Relaxed structures from a DFT study of Al(C2H5)Cl adsorbed on Al/Cu-terminated θ-CuAl2(101)

They can include metastable forms and reference structures, such as a clean host or a free molecule. Learned potentials proposed many of the starting structures, and made any amorphous part.

A slab (Al49C2ClCu24H5), relaxed in rev-vdW-DF2 with the first 30 atoms held:
81
Lattice="12.0884 0 0 -3.0221 11.6434 0 0 0 25" pbc="T T F"
Al 3.979 2.763 6
Al 10.023 2.763 6
Al 0.957 6.644 6
Al 7.001 6.644 6
Al -2.065 10.525 6
Al 3.979 10.525 6
Cu 0 1.254 6.348
Cu 6.044 1.254 6.348
Cu 3.022 5.135 6.348
Cu 9.066 5.135 6.348
Cu 0 9.016 6.348
Cu 6.044 9.016 6.348
Al 0.957 3.626 6.696
Al 7.001 3.626 6.696
Al 3.979 7.507 6.696
Al 10.023 7.507 6.696
Al 0.957 11.388 6.696
Al 7.001 11.388 6.696
Al 2.065 1.235 7.896
Al 8.11 1.235 7.896
Al -0.957 5.116 7.896
Al 5.088 5.116 7.896
Al 2.065 8.997 7.896
Al 8.11 8.997 7.896
Cu 3.022 3.607 8.244
Cu 9.066 3.607 8.244
Cu 0 7.488 8.244
Cu 6.044 7.488 8.244
Cu 3.022 11.369 8.244
Cu 9.066 11.369 8.244
Al 5.062 2.074 8.578
Al 11.111 2.072 8.589
Al 2.056 5.971 8.601
Al 8.087 5.966 8.588
Al -0.976 9.842 8.588
Al 5.078 9.849 8.589
Al 0.949 3.568 9.738
Al 7.009 3.563 9.731
Al 0.966 11.32 9.742
Al 10.037 7.446 9.759
Al 4 7.468 9.755
Al 7.017 11.329 9.766
Cu 9.068 2.045 10.147
Cu -0.017 5.924 10.141
Cu 6.02 5.926 10.149
Cu 3.012 9.806 10.15
Cu 9.057 9.803 10.147
Cu 3.002 2.054 10.163
Al 0.954 0.511 10.528
Al 7.046 0.477 10.503
Al 3.971 4.385 10.464
Al 10.048 4.365 10.508
Al 0.965 8.256 10.505
Al 7.008 8.254 10.518
Al 5.07 1.964 11.575
Al 8.078 5.872 11.617
Al -1.002 9.758 11.649
Al 5.059 9.765 11.642
Al 11.134 2.01 11.677
Al 1.993 5.868 11.671
Cu 3.037 0.428 12.003
Cu 9.114 0.435 12.046
Cu 0.026 4.301 12.029
Cu 6.072 4.281 11.997
Cu 3.04 8.193 12.031
Cu 9.093 8.179 12.034
Al 7.752 2.532 12.33
Al 4.65 6.371 12.3
Al 1.652 10.285 12.337
Al 7.726 10.28 12.346
Al 1.83 2.69 12.382
Al -1.355 6.384 12.355
Al 5.116 4.358 14.169
Cl 3.152 3.313 14.554
H 8.105 4.758 15.117
H 7.283 6.313 15.316
C 7.4 5.31 15.759
C 6.056 4.58 15.884
H 6.192 3.58 16.334
H 5.376 5.123 16.565
H 7.888 5.443 16.738

A slab (Al49C2ClCu24H5), relaxed in rev-vdW-DF2 with the first 30 atoms held:
81
Lattice="12.0884 0 0 -3.0221 11.6434 0 0 0 25" pbc="T T F"
Al 3.979 2.763 6
Al 10.023 2.763 6
Al 0.957 6.644 6
Al 7.001 6.644 6
Al -2.065 10.525 6
Al 3.979 10.525 6
Cu 0 1.254 6.348
Cu 6.044 1.254 6.348
Cu 3.022 5.135 6.348
Cu 9.066 5.135 6.348
Cu 0 9.016 6.348
Cu 6.044 9.016 6.348
Al 0.957 3.626 6.696
Al 7.001 3.626 6.696
Al 3.979 7.507 6.696
Al 10.023 7.507 6.696
Al 0.957 11.388 6.696
Al 7.001 11.388 6.696
Al 2.065 1.235 7.896
Al 8.11 1.235 7.896
Al -0.957 5.116 7.896
Al 5.088 5.116 7.896
Al 2.065 8.997 7.896
Al 8.11 8.997 7.896
Cu 3.022 3.607 8.244
Cu 9.066 3.607 8.244
Cu 0 7.488 8.244
Cu 6.044 7.488 8.244
Cu 3.022 11.369 8.244
Cu 9.066 11.369 8.244
Al 5.068 2.08 8.588
Al 11.122 2.086 8.589
Al 2.045 5.953 8.589
Al 8.084 5.955 8.578
Al -0.98 9.847 8.588
Al 5.078 9.852 8.601
Al 7.01 3.558 9.741
Al 3.971 7.449 9.738
Al 10.031 7.444 9.731
Al 0.973 3.566 9.766
Al 0.971 11.327 9.759
Al 7.022 11.349 9.755
Cu 3.012 2.041 10.147
Cu 9.056 2.043 10.15
Cu 0.002 5.926 10.147
Cu 3.004 9.805 10.141
Cu 9.042 9.807 10.149
Cu 6.024 5.935 10.164
Al 0.964 0.491 10.518
Al 7.009 0.494 10.504
Al 3.976 4.392 10.528
Al 10.068 4.359 10.503
Al 0.981 8.247 10.508
Al 6.993 8.266 10.464
Al 5.042 1.995 11.649
Al 11.103 2.003 11.642
Al 8.092 5.845 11.575
Al -0.988 9.753 11.618
Al 2.068 5.891 11.677
Al 5.015 9.749 11.671
Cu 3.049 0.416 12.034
Cu 9.084 0.43 12.031
Cu 0.048 4.316 12.046
Cu 6.059 4.308 12.002
Cu 3.047 8.182 12.028
Cu 9.094 8.162 11.997
Al 1.682 2.518 12.346
Al 7.697 2.523 12.337
Al -1.313 6.414 12.33
Al 7.672 10.252 12.3
Al 4.852 6.571 12.38
Al 1.667 10.265 12.355
Al 8.133 8.235 14.167
Cl 6.166 7.191 14.549
H -0.969 8.633 15.126
H -1.794 10.186 15.326
C -1.677 9.183 15.767
C 9.069 8.45 15.886
H 9.204 7.449 16.332
H 8.386 8.99 16.565
H -1.193 9.314 16.747

A slab (Al49C2ClCu24H5), relaxed in rev-vdW-DF2 with the first 30 atoms held:
81
Lattice="12.0884 0 0 -3.0221 11.6434 0 0 0 25" pbc="T T F"
Al 3.979 2.763 6
Al 10.023 2.763 6
Al 0.957 6.644 6
Al 7.001 6.644 6
Al -2.065 10.525 6
Al 3.979 10.525 6
Cu 0 1.254 6.348
Cu 6.044 1.254 6.348
Cu 3.022 5.135 6.348
Cu 9.066 5.135 6.348
Cu 0 9.016 6.348
Cu 6.044 9.016 6.348
Al 0.957 3.626 6.696
Al 7.001 3.626 6.696
Al 3.979 7.507 6.696
Al 10.023 7.507 6.696
Al 0.957 11.388 6.696
Al 7.001 11.388 6.696
Al 2.065 1.235 7.896
Al 8.11 1.235 7.896
Al -0.957 5.116 7.896
Al 5.088 5.116 7.896
Al 2.065 8.997 7.896
Al 8.11 8.997 7.896
Cu 3.022 3.607 8.244
Cu 9.066 3.607 8.244
Cu 0 7.488 8.244
Cu 6.044 7.488 8.244
Cu 3.022 11.369 8.244
Cu 9.066 11.369 8.244
Al 5.08 2.091 8.601
Al 11.106 2.084 8.588
Al 2.046 5.961 8.587
Al 8.099 5.967 8.589
Al -0.977 9.834 8.59
Al 5.061 9.835 8.578
Al 3.989 7.438 9.74
Al 0.948 11.333 9.734
Al 7.008 11.325 9.728
Al 0.97 3.566 9.758
Al 7.023 3.588 9.758
Al 10.039 7.447 9.764
Cu 3.003 2.044 10.138
Cu -0.009 5.922 10.146
Cu 6.034 5.925 10.15
Cu 9.069 9.806 10.146
Cu 9.04 2.045 10.154
Cu 3.003 9.818 10.166
Al 0.98 0.485 10.505
Al 6.992 0.506 10.463
Al 3.988 4.377 10.504
Al 10.029 4.374 10.518
Al 7.047 8.24 10.504
Al 0.954 8.274 10.528
Al 11.101 1.991 11.616
Al 2.021 5.876 11.649
Al 8.081 5.885 11.643
Al 5.073 9.725 11.576
Al 5.011 1.988 11.669
Al -0.953 9.774 11.679
Cu 3.043 0.422 12.023
Cu 9.097 0.397 11.996
Cu 0.027 4.298 12.033
Cu 6.062 4.312 12.032
Cu 3.037 8.188 11.998
Cu 9.116 8.198 12.045
Al 7.663 2.483 12.311
Al -1.339 6.401 12.344
Al 4.676 6.405 12.338
Al 7.761 10.299 12.327
Al 1.668 2.504 12.352
Al 1.834 10.465 12.373
Al 8.111 0.452 14.154
Cl 3.089 11.061 14.508
H 7.084 10.176 15.63
H 9.919 1.073 15.814
C 9.027 0.428 15.896
C 6.402 10.657 16.35
H 5.524 10.002 16.457
H 8.367 0.901 16.645
H 6.92 10.672 17.323

A slab (Al49C2ClCu24H5), relaxed in rev-vdW-DF2 with the first 30 atoms held:
81
Lattice="12.0884 0 0 -3.0221 11.6434 0 0 0 25" pbc="T T F"
Al 3.979 2.763 6
Al 10.023 2.763 6
Al 0.957 6.644 6
Al 7.001 6.644 6
Al -2.065 10.525 6
Al 3.979 10.525 6
Cu 0 1.254 6.348
Cu 6.044 1.254 6.348
Cu 3.022 5.135 6.348
Cu 9.066 5.135 6.348
Cu 0 9.016 6.348
Cu 6.044 9.016 6.348
Al 0.957 3.626 6.696
Al 7.001 3.626 6.696
Al 3.979 7.507 6.696
Al 10.023 7.507 6.696
Al 0.957 11.388 6.696
Al 7.001 11.388 6.696
Al 2.065 1.235 7.896
Al 8.11 1.235 7.896
Al -0.957 5.116 7.896
Al 5.088 5.116 7.896
Al 2.065 8.997 7.896
Al 8.11 8.997 7.896
Cu 3.022 3.607 8.244
Cu 9.066 3.607 8.244
Cu 0 7.488 8.244
Cu 6.044 7.488 8.244
Cu 3.022 11.369 8.244
Cu 9.066 11.369 8.244
Al 5.08 2.092 8.601
Al 11.106 2.084 8.589
Al 2.045 5.961 8.586
Al 8.099 5.967 8.589
Al -0.976 9.833 8.59
Al 5.06 9.835 8.578
Al 3.989 7.438 9.739
Al 0.948 11.334 9.733
Al 7.008 11.325 9.728
Al 0.969 3.566 9.757
Al 7.023 3.587 9.759
Al 10.039 7.447 9.764
Cu 3.003 2.045 10.138
Cu -0.01 5.922 10.146
Cu 6.034 5.925 10.15
Cu 9.069 9.806 10.145
Cu 9.039 2.045 10.155
Cu 3.002 9.818 10.167
Al 0.979 0.486 10.505
Al 6.991 0.506 10.463
Al 3.988 4.376 10.504
Al 10.029 4.374 10.518
Al 7.047 8.239 10.504
Al 0.953 8.274 10.528
Al 11.1 1.991 11.617
Al 2.021 5.875 11.649
Al 8.081 5.885 11.644
Al 5.074 9.724 11.576
Al 5.01 1.988 11.669
Al -0.953 9.774 11.679
Cu 3.042 0.422 12.021
Cu 9.096 0.395 11.996
Cu 0.026 4.298 12.033
Cu 6.063 4.311 12.032
Cu 3.038 8.187 11.997
Cu 9.116 8.197 12.045
Al 7.662 2.48 12.314
Al -1.339 6.401 12.344
Al 4.676 6.404 12.338
Al 7.763 10.299 12.327
Al 1.667 2.504 12.351
Al 1.832 10.465 12.369
Al 8.104 0.435 14.15
Cl 3.072 11.053 14.499
H 7.021 10.103 15.629
H 9.916 1.004 15.824
C 9.008 0.381 15.898
C 6.345 10.598 16.347
H 5.451 9.963 16.442
H 8.355 0.866 16.645
H 6.855 10.595 17.323

A slab (Al49C2ClCu24H5), relaxed in rev-vdW-DF2 with the first 30 atoms held:
81
Lattice="12.0884 0 0 -3.0221 11.6434 0 0 0 25" pbc="T T F"
Al 3.979 2.763 6
Al 10.023 2.763 6
Al 0.957 6.644 6
Al 7.001 6.644 6
Al -2.065 10.525 6
Al 3.979 10.525 6
Cu 0 1.254 6.348
Cu 6.044 1.254 6.348
Cu 3.022 5.135 6.348
Cu 9.066 5.135 6.348
Cu 0 9.016 6.348
Cu 6.044 9.016 6.348
Al 0.957 3.626 6.696
Al 7.001 3.626 6.696
Al 3.979 7.507 6.696
Al 10.023 7.507 6.696
Al 0.957 11.388 6.696
Al 7.001 11.388 6.696
Al 2.065 1.235 7.896
Al 8.11 1.235 7.896
Al -0.957 5.116 7.896
Al 5.088 5.116 7.896
Al 2.065 8.997 7.896
Al 8.11 8.997 7.896
Cu 3.022 3.607 8.244
Cu 9.066 3.607 8.244
Cu 0 7.488 8.244
Cu 6.044 7.488 8.244
Cu 3.022 11.369 8.244
Cu 9.066 11.369 8.244
Al 5.067 2.072 8.589
Al 11.106 2.074 8.578
Al 2.042 5.966 8.588
Al 8.1 5.971 8.601
Al -0.967 9.848 8.589
Al 5.068 9.842 8.588
Al 0.964 3.563 9.73
Al 6.993 3.569 9.738
Al 7.011 11.32 9.741
Al 3.993 7.446 9.759
Al 10.044 7.468 9.756
Al 0.973 11.329 9.765
Cu 3.024 2.044 10.147
Cu -0.025 5.926 10.149
Cu 6.026 5.924 10.14
Cu 3.013 9.803 10.147
Cu 9.046 2.054 10.164
Cu 9.056 9.805 10.15
Al 1.002 0.477 10.503
Al 6.998 0.511 10.528
Al 4.003 4.366 10.508
Al 10.015 4.385 10.463
Al 0.964 8.254 10.518
Al 7.01 8.256 10.505
Al 11.115 1.963 11.574
Al 2.034 5.872 11.617
Al -0.985 9.765 11.643
Al 5.043 9.757 11.649
Al 5.09 2.01 11.677
Al 8.036 5.867 11.671
Cu 3.07 0.435 12.046
Cu 9.081 0.427 12.002
Cu 0.027 4.28 11.995
Cu 6.069 4.301 12.028
Cu 3.049 8.179 12.034
Cu 9.085 8.192 12.032
Al 1.709 2.532 12.329
Al -1.395 6.368 12.303
Al 1.682 10.28 12.346
Al 7.697 10.284 12.337
Al 7.875 2.692 12.379
Al 4.689 6.384 12.355
Al -0.93 4.343 14.165
Cl 9.183 3.309 14.545
H 2.066 4.648 15.131
H 1.293 6.226 15.345
C 1.375 5.215 15.776
C 0.009 4.526 15.886
H 0.11 3.518 16.326
H -0.658 5.084 16.568
H 1.862 5.321 16.759
